Formula; Case; Theory; Remark; Effective coordination number in cation layer 1, counted from the surface with the higher vacuum level; Effective coordination number in cation layer 2, counted from the surface with the higher vacuum level; Effective coordination number in cation layer 3, counted from the surface with the higher vacuum level; Effective coordination number in cation layer 4, counted from the surface with the higher vacuum level; Effective coordination number in cation layer 5, counted from the surface with the higher vacuum level; Effective coordination number in cation layer 6, counted from the surface with the higher vacuum level
free-standing brookite TiO2(010) slab with 6 cation layers; indexed with a = 9.2 Å, b = 5.4 Å, c = 5.1 Å, coverage of 2 HF per 47 Å² on each surface; r²SCAN+rVV10; "not checked against measurements; sensitive to the arrangement of H"; 5.0; 5.6; 5.8; 5.8; 5.6; 5.0